an O vacancy with added 2 F near the interface of amorphous HfO2 on amorphous SiO2, 2.0 Å into the amorphous HfO2 from interface 1 | HISS (remark: one site in one model; a metastable level in HSE06; the same calculation in HSE06 missed its lab check) | Et − Ev (+1/0), a-HfO2: 1.00 eV